First-principles data

Q: What does HSE06 (partly with r²SCAN force constants) + T-matrix and Boltzmann transport give for Zn replacing Ga (Zn_Ga) in corundum-type Ga₂O₃ (RTA at 300 K, q = +1, S = 2/2, n_def = 1×10²⁰ cm⁻³, without phonon–carrier scattering) (remark: the same calculation in r2SCAN missed its lab check on dopants that give free carriers; the defect's scattering is probably a little low; leaves out scattering by the defect's spin or reorientation; the change in the bonds probably reaches beyond the atoms calculated)?
A: The phonon frequency (below which 50% of the heat is carried) is 2.4 THz and the phonon mean free path (below which 50% of the heat is carried) is 51 nm.

Q: What does r²SCAN+rVV10 give for a free-standing (011) film of 12 cation layers cut from polar orthorhombic (Pca21) ZrO2 (polar axis c, bare) (remark: not checked against measurements; it may have no barrier to the lower form; only metastable)?
A: The effective coordination number in cation layer 7 (counted from the polarization's positive face) is 6.4, the effective coordination number in cation layer 8 (counted from the polarization's positive face) is 6.5, the effective coordination number in cation layer 9 (counted from the polarization's positive face) is 6.3, the effective coordination number in cation layer 10 (counted from the polarization's positive face) is 6.5, the effective coordination number in cation layer 11 (counted from the polarization's positive face) is 6.1 and the effective coordination number in cation layer 12 (counted from the polarization's positive face) is 5.3.

Q: What does r²SCAN+rVV10 on rev-vdW-DF2 geometries give for an ordered monolayer of the amine C4H11N (R-NH2 → RNH2*, R = butyl) on bare CoSi2(111), ending in a Si-Co-Si trilayer (molecules packed at 5.47 per nm², 2 to a cell) (remark: not checked against measurements; not every molecule is bonded to the surface)?
A: The reaction energy per molecule (from the uncoated surface and the gas, negative if favourable) is -0.97 eV.

Q: What does r²SCAN+rVV10 give for a single Ru adatom on two layers of pseudomorphic Cu on Mo(110) (remark: the adatom is metastable, as it's lower once it enters or rearranges the surface; the adatom is partly embedded, or the surface buckles under it; probably depends on the cell's size; functionals disagree on its spin; the added element's arrangement is assumed)?
A: The distance to the nearest Cu atom (at its lowest site) is 2.45 Å, the height above the clean surface's outermost atom (at its lowest site) is 0.13 Å, the Bader charge (at its lowest site) is -0.12 e and the magnitude of its Hirshfeld spin moment (at its lowest site) is 1.62 μB.

Q: What does PBEsol ΔSCF on r²SCAN geometries give for Sc replacing Ga (Sc_Ga) in zinc-blende GaSb (charge 0, atom: Ga with 4 Sb at 2.64 to 2.66 Å, 4.4 Å from the defect) (remark: such values missed their lab check, which had only other elements; one k-point can split like atoms by about 0.3 eV)?
A: The core-level Ga 2p binding-energy shift (relative to the perfect crystal) is 0.00 eV.

Q: What does HSE06 on r²SCAN geometries give for a Ga atom (bonded to 4 O; 3.53 Å from the defect) at interstitial H (charge +1; as a hydroxyl; nearest metals Zn at 2.6 Å, In at 2.6 Å, In at 2.7 Å, In at 2.7 Å and In at 2.8 Å) in amorphous In-Ga-Zn oxide (In:Ga:Zn = 5:1:3) (remark: such values missed their lab check; a learned potential made the glass)?
A: The quadrupole coupling C_Q of ⁷¹Ga is 7.6 MHz.

Q: What does scalar-relativistic r²SCAN give for the La–Pb pair (neutral atoms, isolated) (positive sign corresponds to δ+ on Pb, lowest electronic state obtained)?
A: The dipole moment (2.6 Å apart) is -5.35 D.

Q: What does PBEsol on r²SCAN geometries give for interstitial Na in amorphous Ti₄₇N₃₃O₂₀ (atom relaxed after insertion at the largest voids, unweighted mean over sites) (remark: not checked against measurements; a learned potential made the glass)?
A: The solution energy (against bulk Na) is 0.45 eV.

Q: What does r²SCAN give for AlAs (F4̄3m) (compression ∥ [110], all other σ_ij = 0)?
A: The distance between the Al-As neighbours that the load stretches most (at 0% compressive strain) is 2.457 Å, the distance between the Al-As neighbours that the load stretches most (at 0.8% compressive strain) is 2.457 Å, the distance between the Al-As neighbours that the load stretches most (at 2% compressive strain) is 2.456 Å, the distance between the Al-As neighbours that the load stretches most (at 4% compressive strain) is 2.454 Å, the distance between the Al-As neighbours that the load stretches most (at 6% compressive strain) is 2.450 Å and the distance between the Al-As neighbours that the load stretches most (at 8% compressive strain) is 2.447 Å.

Q: What does ωB97X-D3(BJ) give for the exchange reaction GaH(CH₃)₂(g) + SiH₄(g) → GaH₂(CH₃)(g) + SiH₃CH₃(g)?
A: The Ga-C distance (reacting bond in the first reactant) is 1.97 Å, the Ga-C Mayer bond order (reacting bond in the first reactant) is 1.03, the Hirshfeld charge on the Ga in the first reactant is 0.47 e, the Si-H distance (reacting bond in the second reactant) is 1.48 Å, the Si-H Mayer bond order (reacting bond in the second reactant) is 0.96 and the Hirshfeld charge on the Si in the second reactant is 0.29 e.

Q: What does rev-vdW-DF2 give for Zr(CH3CH(CH2)CH3)Br3 adsorbed on Al-terminated D023-ZrAl3(110) (remark: this method missed its lab check)?
A: The formation energy (against Zr(s), HBr(g), CH4(g) and H2(g)) is -4.11 eV.

Task: estimate the rev-vdW-DF2 result for an In₂SSe bilayer of GaSe-type layers in AbbA CbbC stacking, the lower layer Se-In-In-S and the upper S-In-In-Se from the bottom (sites labeled bottom to top, uppercase for anions and lowercase for cations) (remark: not checked against measurements).
Answer: valence band maximum relative to the vacuum above -5.939 eV and conduction band minimum relative to the vacuum above -4.849 eV

Q: What does LAK with a full core hole on r²SCAN geometries give for an O atom (of a hydroxyl; neighbours Ga at 1.91 Å (which has 4 O), In at 2.29 Å (6 O), In at 2.33 Å (6 O); H at 0.991 Å; 0.99 Å from the defect) at interstitial H (charge +1; as a hydroxyl; nearest metals Ga at 2.4 Å, Ga at 2.5 Å, In at 2.5 Å, Ga at 2.6 Å and In at 2.8 Å) in a-In-Ga-O (cation ratio In:Ga = 1:2) (remark: such values missed their lab check; a learned potential made the glass)?
A: The shift of the onset of the O K-edge absorption (relative to the same atom without the defect) is 2.27 eV and the shift of the centroid of the O K-edge absorption (relative to the same atom without the defect) is 0.97 eV.

Q: What does r²SCAN+rVV10 give for the band of the symmetric Mo-O stretch of O bonded to Hf and Mo (mixed with the bend of OH bonded to two Hf; 2 modes per cell) at the reacting site after the step O-H* + MoO2Cl2 → O-MoO2Cl* + HCl on amorphous HfO₂ slab bearing 6.7 OH per square nanometer of surface (cell area 1.2 nm²) (remark: one small patch, and a learned potential made the glass; the product may have lower forms)?
A: The mean length of the stretching bonds is 1.787 Å, the Cartesian force constant between the bond's two atoms (along the bond) is 30.3 eV/Å² and the share of the named motion in the band is 47 %.

Q: What does r²SCAN+rVV10 give for a Pca2_1 HfO₂ (111) slab in vacuum (6 cation layers) (polar c axis, 1 OH⁻ and 1 H⁺ on the positive and negative faces respectively, doping 2 La_Hf and 1 O vacancy per 45 Å², dopants at the negative-face surface cation layer) (remark: not checked against measurements; includes a lasting rearrangement of the host)?
A: The solution energy (taking up hexagonal La2O3 and giving off monoclinic HfO2) is -0.657 eV per La.

Task: estimate the GGA-PBEsol result for Ir-site Ti impurity at the 60° dislocation (b = 1/2⟨110⟩) in Ir (Fm3̄m) (b = 1/2⟨110⟩, ξ ∥ ⟨110⟩, (111) glide plane, defect repeated periodically every 8.1 Å along the line).
Answer: distance of its best site from the core's centre 2.1 Å and excess Voronoi volume of its best site in the clean core 4.3 %